Simulation summary

Crystal; Space group; System; Theory; Remark; Result
CuAu-I ordered InGaAs2; P-4m2; C on As's site, an ordered alloy, in its lowest form at each charge; HSE06; not checked against measurements; "relaxation volume ΔV_rel of the -1 charge state, Fermi energy at the valence band edge -30.1 Å3; relaxation volume in charge state -1 with the Fermi level at the conduction band minimum -46.7 Å3; change in formation energy per unit tensile biaxial strain in the (001) plane for charge state -1 with the Fermi level at the valence band maximum 158 meV/%; formation energy change per unit tensile strain under uniaxial stress along [100] (tetragonal axes), lowest value over orientations, q = -1, EF at the valence band maximum 66 meV/%; maximum strain derivative of the defect formation energy over orientations, uniaxial tension along [100] of the tetragonal cell, charge state -1, Fermi level at the VBM 89 meV/%"
zinc-blende Si₀.₅Ge₀.₅; F4̄3m; H–O defect pair (Hᵢ–Oᵢ), an ordered alloy, charge 0, spin 1/2, about Cs symmetry, nucleus: Si with 4 Ge at 2.38 to 2.40 Å, 2.38 Å from the atom with the most spin; HSE06; this charge is never the stable one; "local spin population from Voronoi analysis 0.059 electrons; s-orbital spin population in the atom's PAW sphere 0.003 electrons; p-orbital spin population in the atom's PAW sphere 0.010 electrons; Nd↑ − Nd↓ in the atom's PAW sphere 0.005 electrons"
a-In-Zn-O (cation ratio In:Zn = 1:3); -; "13 O atoms (those within 4 Å of the defect) at an O vacancy holding one H (charge +1; as H on metal; the missing O was bonded to 1 In and 3 Zn; nearest metals Zn at 1.9 Å, In at 2.1 Å, Zn at 2.3 Å, Zn at 2.8 Å and Zn at 3.2 Å)"; r2SCAN; "not checked against measurements; a learned potential made the glass; without the cell's charged background, about 0.2 eV higher per unit of positive charge"; average defect-induced change in the initial-state O 1s binding energy of the same atoms 0.08 eV
4H-silicon carbide; -; B–vacancy defect pair (B_{Si}–V_{C}), 4H structure, charge state -1, defect point group C1; RPBE at r2SCAN's lattice; -; average distance between the defect B atom and 3 neighboring C atoms 1.633 Å
aqueous conversion of [RuF2(OH)3(H2O)]⁻ (octahedral, triplet) to [RuF2(OH)3]⁻ (trigonal bipyramidal, singlet); -; reaction balanced with liquid water; r2SCAN-D4/SMD//B3LYP-D4 with no outer waters; not checked against measurements; standard free energy change ΔG° at 25 °C 35.5 kJ mol⁻¹
MgF₂(110) facet; -; reaction Mg(HCOO)* + F* + HCOOH(g) → Mg(HCOO)2* + HF(g) at a top Mg atom (originally bonded to 5 F), cell area 1.58 nm²; RPBE//r2SCAN+rVV10; "not checked against measurements; a state may be metastable"; ligand-uptake reaction energy 0.84 eV
wurtzite gallium nitride; P6₃mc; interstitial Ni atom (Niᵢ), ground-state configuration in each charge state; r2SCAN; not checked against measurements; "lowest eigenvalue of the elastic dipole tensor in charge state +1, with the Fermi level at the VBM (positive for lattice expansion) 14.0 eV; intermediate principal value of the force dipole tensor (elastic dipole, positive for dilation of the crystal) in the +1 charge state, EF at the valence band top 14.6 eV; largest eigenvalue of the defect force-dipole tensor at charge +1, with the Fermi level at the valence band edge (positive when the defect expands the lattice) 16.2 eV"
beta-Si3N4; P63/m; Ge on Si's site next to a vacancy of N, on the N site with 3 Si neighbours at a mean 1.73 Å, net spin 1 μB at charge 0 and 0 μB at charge -1, in a metastable form at charge -1; HSE06; -; "ΔQ (0/-1) 2.45 amu^½ Å; largest shift in atomic position between the relaxed 0 and -1 charge states 0.24 Å"
the reaction CH3CH(CH3)CHC(CH3)CH3* → CH3C(CH3)CHC(CH3)CH3* + H* on Ru(10-11); -; -; harmonic transition-state theory on rev-vdW-DF2; this method missed its lab check on barriers; "200 °C forward rate constant, log10(k/s⁻¹) 11.7; 300 °C forward rate constant, log10(k/s⁻¹) 11.9; 400 °C forward rate constant, log10(k/s⁻¹) 12.1; log10 of the reverse reaction rate per site in s⁻¹ at unit coverages and 300 °C 6.7; base-10 logarithm of the reactive sticking coefficient at 300 °C 0.0"
reaction Mo(Cp)* + H* → Mo* + CpH* on Mo(111); -; -; rev-vdW-DF2; "this method missed its lab check; only an estimate, as no saddle converged"; reaction barrier referenced to the separately adsorbed reactants 2.15 eV
reduced-density amorphous InGaZnO₄ (ρ = 5.53 g cm⁻³); -; "Ga atom (neighbours O at 1.82, 1.83 and 1.85 Å; H at 1.63 Å; nearest metal Zn at 3.10 Å; 1.63 Å from the defect) at an O vacancy holding one H (charge +1; as H on metal; the missing O was bonded to 1 Ga and 2 Zn; nearest metals Zn at 2.1 Å, Ga at 2.2 Å, Zn at 2.5 Å, Zn at 3.3 Å and Ga at 3.8 Å)"; r2SCAN; "not checked against measurements; a learned potential made the glass; includes a lasting rearrangement of the glass; without the cell's charged background, about 0.2 eV higher per unit of positive charge; with the core hole its sign may differ"; "initial-state Ga 1s core-level binding energy shift relative to the Ga average in the defect-free film -0.21 eV; Ga 1s BE shift (initial state only, same atom, defective minus pristine) 0.47 eV"
layered hexagonal Al₀.₆₇Sc₀.₃₃N alloyed with La (16.7% of the cation sublattice), flat layers imposed; -; epitaxially strained to the (0001) plane of the wurtzite phase at +3% biaxial strain, single Al₂₄Sc₁₆La₈N₄₈ SQS; r2SCAN+rVV10; -; "crystal volume per cation-sublattice site 25.03 Å3; c/a ratio 1.326; (σxx + σyy)/2 with z along the plane normal, tensile positive -4.6 GPa"
overlayer of Al₂O₃ on (001)-oriented GaAs terminated by gallium atoms; -; "Ga atom (bonded to 2 O at 1.85 to 1.95 Å and 2 As at 2.46 to 2.48 Å; 0.5 Å into the GaAs from the interface) in a stack"; r2SCAN ΔSCF on HSE06 geometries; "atoms' shifts narrowly missed their lab check; one small model of the interface"; Ga 2p core-level shift with respect to the mean binding energy in the GaAs interior 0.38 eV
a-In-Ga-O (cation ratio In:Ga = 1:1); -; "Ga atom (bonded to 4 O; 2.77 Å from the defect) at interstitial H (charge -1; as a hydroxyl; nearest metals In at 2.6 Å, In at 2.7 Å, Ga at 2.8 Å, In at 2.8 Å and In at 3.0 Å)"; HSE06 on r2SCAN geometries; "such values missed their lab check; a learned potential made the glass; the structure isn't a minimum in HSE06; metals trap two of the electrons, and in HSE06 such forms are almost never as stable as charge +1; includes a lasting rearrangement of the glass"; C_Q(⁷¹Ga) 12.8 MHz
gas-phase reaction BMe2Et → BMe2 + Et; -; -; ωB97M-V//PBE0-D3(BJ); not checked against measurements; "enthalpy of bond dissociation at 298 K 423.4 kJ mol⁻¹; reaction Gibbs free energy at 298 K and 1 bar 366 kJ mol⁻¹; reaction Gibbs free energy at 500 K and 1 bar 326 kJ mol⁻¹; reaction Gibbs free energy at 700 K and 1 bar 287 kJ mol⁻¹"
bare m-HfO₂(001) surface; -; ordered monolayer of the alcohol C18H38O (R-OH → RO* + H*, R = octadecyl, H* on a surface anion), molecular coverage 3.79 nm⁻², 1 per periodic cell; rev-vdW-DF2; "this kind of calculation missed its lab check; such tilts were far too large"; chain tilt angle from the surface normal 49 degrees